Calculated properties

compound & symmetry & system & functional & remark & result \\
\hline
La24OTe45I & Cm, No. 8 & - & r2SCAN & - & volume 33 Å³/atom \\
chalcopyrite BeGeAs2 & - & - & G0W0 with the Wannier-Mott model (from r²SCAN) & with the binding by the Wannier-Mott model & energy of the lowest direct exciton by G0W0 and the Bethe-Salpeter equation 1.86 eV \\
lithium titanium tantalum nitride (LiTiTa3N5) & C2/m, No. 12 & (100) slab & r2SCAN & - & surface energy 2.3 J/m2 \\
sodium silicide (NaSi) & C2/c, No. 15 & - & HSE06 & - & calculated least direct gap 1.73 eV \\
Ta4Ni7Al4 intermetallic & P-43m, No. 215 & He in an interstitial position (He_i) & r2SCAN & - & binding energy of one added He atom -2.12 eV; volume that one added He atom takes up 3.9 Å³; change of the cell's net moment with one He atom added 0.00 μB \\
lanthanum osmium germanide (LaOs2Ge2) & I4/mmm, No. 139 & - & r2SCAN & - & bulk modulus 136 GPa \\
CsBe6Si9P15 & Cmcm, No. 63 & - & r²SCAN+rVV10 & - & formation energy -0.4 eV/atom \\
BiIn3(BO3)4 & R-3c & - & r2SCAN & - & net magnetic moment 0.0 μB/atom \\